At the MACE-MPA-0 (machine-learned potential) level, Y2TeH4 (R-3m) shows a C44 of 41.21 GPa, a Voigt-Reuss-Hill Poisson ratio ν_VRH of 0.218, a speed of sound (longitudinal, polycrystalline) of 5.268 km s⁻¹, an aggregate shear-wave velocity V_S of 3.164 km s⁻¹ and a Debye temperature from elastic wave velocities of 432.2 K.
At the PBEsol level, Hg2GaAl (#12) shows a volume per atom of 20 Å^3/atom.